formula; symmetry; experimental value; functional; optical index n; linear birefringence
CsTaWO6; R3m; -; r2SCAN, of the electrons alone, at long wavelengths; 2.177; 0.153
ZrGe2O6; C2; -; r2SCAN, of the electrons alone, at long wavelengths; 1.703; 0.065
Na3PO4; P213; Na3PO4 (P-421c): refractive index = 1.499 (at 589 nm, middle principal value); r2SCAN, of the electrons alone, at long wavelengths; 1.512; 0.000
rhombohedral NaAsF6; -; -; r2SCAN, of the electrons alone, at long wavelengths; 1.359; 0.002
Hg(IO3)2; P3; -; PBEsol, of the electrons alone, at long wavelengths; 2.262; 0.339
ScAlCO; R-3m; -; r2SCAN, of the electrons alone, at long wavelengths; 2.798; 0.295
Li3Y2Co9O18; C2/m; -; r2SCAN, of the electrons alone, at long wavelengths; 2.452; 0.563
SrMgGe; Pnma; -; r2SCAN, of the electrons alone, at long wavelengths; 4.010; 0.329